Simulation summary

## Ca3PtGa3 intermetallic (C2/m)
r2SCAN results
closest Pt–Ga contact distance: 2.51 Å
Ga–Ga nearest-neighbor distance: 2.58 Å
closest Ca–Ga contact distance: 3.11 Å
closest Ca–Pt contact distance: 3.12 Å

## calcium bismuth oxide Ca2BiO4 (Fd-3m)
r2SCAN results
number of electrons in occupied 6s states per Bi atom: 1.4
barycentre of the filled part of the Bi 6s band referenced to the valence band edge Ev: -8.70 eV
number of electrons in occupied 6p states per Bi atom: 1.3
barycentre of the filled part of the Bi 6p band referenced to the valence band edge Ev: -4.02 eV
number of electrons in occupied 2p states per O atom: 5.2
barycentre of the filled part of the O 2p band referenced to the valence band edge Ev: -2.48 eV

## barium silver telluride Ba2AgTe4 (P-4m2)
r2SCAN+rVV10 results
L*: 56
a*: 42
color parameter b*: 13
CIELAB chroma: 44

## ordered Hf2.5Zr0.5Ru2 (P4/mmm)
r2SCAN results
⟨V_Bader⟩(Hf): 14.7 Å³
⟨V_Bader⟩(Zr): 20.1 Å³
⟨V_Bader⟩(Ru): 21.3 Å³